Computed values

| formula | space group | system | method | remark | result |
|---|---|---|---|---|---|
| Mg4Ni3 | C2/m | (110) surface, 11.4 Å film | GGA-PBEsol | - | density of electronic states g(E) within roughly 0.2 eV on either side of the Fermi level 0.657 states/eV per atom |
| In4TeSeS2 | P3m1 | - | PBE+D3(BJ) | - | unit-cell parameter a 4.036 Å; unit-cell edge length c 16.49 Å |
| lanthanum ruthenium silicide LaRu3Si2 | P6/mmm | Zr_La, 1 in 9 | GGA-PBEsol | doubtful: the cells may differ in a second way, such as a distortion that only some of them made, so their differences needn't come from the stated change | ΔE_sub 0.00 eV |
| L11 PtAg | R-3m | Li_Ag, 12.5% Li | GGA-PBEsol | - | density of electronic states g(E) within roughly 0.4 eV on either side of the Fermi level 0.438 states/eV per atom |
| Na2Ta4O11 | R-3c | - | LDA | doubtful: it includes the strain energy of another functional's geometry | ΔEf -3.08 eV atom⁻¹ |
| tantalum gallium germanide Ta6GaGe | Pm-3 | - | GGA-PBE | - | mean atomic volume 17.4 Å³ per atom |
| hexagonal gadolinia(0001) surface | - | 17.5 Å film | HSE06+D3(BJ) | - | ionisation energy 6.96 eV |
| BaSrSbVO6 | Pm | - | revPBE | - | net magnetic moment μ 0.07 μ_B/atom |